HfWO4 (Cmmm) / PBEsol / enthalpy of formation -2.60 eV atom⁻¹
rhombohedral InAlS3 (R3c) / LDA (remark: doubtful: it includes the strain energy of another functional's geometry) / enthalpy of formation -0.96 eV atom⁻¹
tetragonal stannic oxide (I-4) / r2SCAN (remark: doubtful: it includes the strain energy of another functional's geometry) / enthalpy of formation -1.45 eV atom⁻¹ [experiment: SnO2 (rutile, P42/mnm): formation enthalpy = -138.8 kcal/mol, or -2.006 eV/atom]
orthorhombic YSc4N5 (Immm) / BLYP (remark: doubtful: it includes the strain energy of another functional's geometry) / enthalpy of formation -2.12 eV atom⁻¹
Ti2NbVO8 (Immm) / LAK (remark: doubtful: it includes the strain energy of another functional's geometry) / enthalpy of formation -3.12 eV atom⁻¹
Cd3SeTe2 (Imm2) / LDA (remark: doubtful: it includes the strain energy of another functional's geometry) / enthalpy of formation -0.41 eV atom⁻¹
monoclinic Ag2In5 (C2/m) / PBEsol / enthalpy of formation 0.04 eV atom⁻¹
tetragonal TaW2Mo2 (I4/mmm) / PBE / enthalpy of formation -0.08 eV atom⁻¹